Computed values

We ran HSE06 on r2SCAN geometries on a Zn atom (bonded to 4 O at 2.00 to 2.01 Å) in amorphous InGaZnO4 (cooled at 270 K/ps) (defect-free, quenched sample 3) (remark: such values missed their lab check; a learned potential made the glass) and found that its ⁶⁷Zn NMR quadrupolar coupling parameter C_Q is 16.4 MHz. We ran ωB97M-V//ωB97X-D3(BJ) on the reaction Si(SiH$_3$)F(g) + e⁻ → Si(SiH$_3$)⁺(g) + F⁻(g) + e⁻ (remark: not checked against measurements) and found that its 0 K thermochemical limit for the reaction is 10.19 eV. We ran r²SCAN on a Zn atom (bonded to 4 O at 1.93 to 2.06 Å) in amorphous indium gallium zinc oxide with an atomic ratio of In:Ga:Zn = 5:1:3 (sample 4, generated by quenching, no defect introduced) (remark: such values missed their lab check; a learned potential made the glass) and found that its ⁶⁷Zn NMR quadrupolar coupling parameter C_Q is -23.7 MHz and its asymmetry parameter η of the electric field gradient tensor is 0.48. When the surface reaction SiCl$_2$N(CH$_3$)$_2$(ads) → SiClN(CH$_3$)$_2$(ads) + Cl(ads) on C49-TiSi$_2$(021) with Si termination (lattice parameters a < c < b) is calculated with RPBE//rev-vdW-DF2 (remark: the barrier may be too low, as DFT didn't follow the whole path), the activation energy (E$_a$) relative to the adsorbed reactant state is 0.44 eV. We ran r²SCAN on P on Si's site in MnP-type NiSi (Pnma) (remark: not checked against measurements) and found that its defect relaxation volume is -0.1 Å³, its rate of change of formation energy with (001) in-plane biaxial tensile strain is -9 meV/% and its dE_f/dε (uniaxial stress ∥ [100], tensile ε > 0) is 1 meV/%. We ran PBEsol on r2SCAN+rVV10 geometries on a free-standing (010) film of 6 cation layers cut from polar orthorhombic (Pca21) ZrO2 (polar axis c, 2×1 cell, bare) (remark: not checked against measurements) and found that its specific surface energy (mean of both faces) is 1.58 J/m², its relative energy with the bulk monoclinic (P21/c) phase set to zero is 492.0 meV per cation, its parent bulk phase energy with the monoclinic (P21/c) bulk set to zero is 52.3 meV per cation and its magnitude of the vacuum-level offset between the two faces is 0.00 eV. We ran HSE on the in-layer Co interstitial defect in free-standing ML 1T-SnS$_2$ (remark: the same atoms are lower as another defect; such sites, shapes and spins missed their lab check) and found that its net spin magnetic moment (q = -1) is 2 μB, its d(Co–S) to the nearest neighbour at q = -1 is 2.25 angstrom and its net Bader charge of Co in the -1 charge state is 0.53 e. When a C atom (bonded to H, 2 C and Co; one of 5 alike) of intact adsorbed CoCp(CO)2 on bare NiAl (110) substrate (at a coverage of 1.08/nm²) is calculated with r2SCAN ΔSCF on r2SCAN+rVV10 geometries (remark: its lab check passed, but had no case like this), the carbon 1s electron binding energy below the Fermi level after calibration against a single experimental peak is 284.39 eV. When a slab model of the tetragonal HfO$_2$ (100) surface (P42/nmc, free-standing, 8 cation layers) (top and bottom surfaces each with 1 × (3 O removed, 2 N put in their place) per 37 Å² in-plane cell, indices in the 3.6 × 3.6 × 5.2 Å basis) is calculated with HSE06 on r2SCAN+rVV10 geometries (remark: this method missed its lab check; it may have no barrier to the lower form; only metastable; the k-mesh can miss a band edge), the ionization energy from the bulk VBM averaged over both surfaces is 7.06 eV. When AlCl₃ adsorbed on the hydroxylated (0001) surface of wurtzite ZnO with 5.6 bridging OH per nm² (coverage 0.92 per nm², reacted: split into AlCl2 (on O and Zn) and Cl (on Zn), 1 Al-Cl bond opened) is calculated with RPBE-D3//r2SCAN+rVV10 (remark: not checked against measurements; the slab has an unscreened polarization field; counts from the monomer, though the vapour can be largely dimers; other products may be lower), the energy change on reactive adsorption of the gas-phase molecule (negative if exothermic) is -4.62 eV. We ran r²SCAN on tungsten at an interstitial site ($\mathrm{W_{i}}$) in 4H-SiC (total magnetic moment 0 μB for q = +2 and 1 μB for q = +1) (remark: this method missed its lab check) and found that its (2+/+) level relative to the valence band maximum is 0.87 eV and its (2+/+) level's depth below the conduction band minimum is 1.73 eV. When a single Pt atom adsorbed on the bare (001) surface of W$_2$N in the tetragonal β-Mo$_2$N structure is calculated with rev-vdW-DF2 (remark: the same calculation in r2SCAN+rVV10 missed its lab check on metal adatoms; the surface is metastable, as it has a lower form), the adatom binding energy relative to the free atom (negative = bound) is -6.485 eV.